Calculated properties

TaW3S6Se2 (space group Pmm2, orthorhombic), selenium-site chlorine (ClSe), site fraction 1/4; PET-OMat-S (machine-learned potential) (remark: doubtful: it includes the strain energy of another functional's geometry); substitution energy E_sub -0.5 eV
Mo5B2P (space group Fmmm, orthorhombic), phosphorus-site arsenic (AsP), site fraction 1/4; PBEsol; substitution energy E_sub 1.2 eV
BaIrGe (space group P213, cubic), barium-site calcium (CaBa), site fraction 1/8; LDA (remark: doubtful: it includes the strain energy of another functional's geometry); substitution energy E_sub 0.0 eV
RuIrCo (space group I4mm, tetragonal), ruthenium-site gold (AuRu), site fraction 1/9; LDA (remark: doubtful: it includes the strain energy of another functional's geometry); substitution energy E_sub 0.9 eV
monoclinic Y2O3 (space group C2/m), Sc substituting for Y (site 1 of 3), 1 in 18; MACE-MPA-0+D3(BJ) (machine-learned potential); substitution energy E_sub 0.4 eV
V4AlC2 (space group Cmcm, orthorhombic), carbon-site boron (B_{C}), site fraction 1/12; GAM (remark: doubtful: it includes the strain energy of another functional's geometry); substitution energy E_sub -0.1 eV
Ag2Zn7 (space group P-31m), Cd substituting for Ag, 1 in 6; LAK (remark: doubtful: it includes the strain energy of another functional's geometry); substitution energy E_sub 0.3 eV
Ti4Ni7Ge6 (space group Im-3m, cubic), nickel-site cobalt (CoNi) (6-fold site), site fraction 1/14; PBEsol; substitution energy E_sub -0.2 eV
LN-type ZnSnO3, zinc-site beryllium (BeZn), site fraction 1/8; PBEsol; substitution energy E_sub -1.6 eV
MgSc4Ag5 (space group P4/mmm), Y substituting for Sc (site 2 of 2), 1 in 16; r2SCAN+D3(BJ) (remark: doubtful: it includes the strain energy of another functional's geometry); substitution energy E_sub 0.1 eV
double perovskite Sr2AlTaO6, tantalum-site manganese (MnTa), site fraction 1/4; BLYP (remark: doubtful: it includes the strain energy of another functional's geometry); substitution energy E_sub 6.3 eV
TiRhCo2 (space group P4/mmm, tetragonal), rhodium-site iridium (IrRh), site fraction 1/8; MACE-MPA-0 (machine-learned potential); substitution energy E_sub -0.2 eV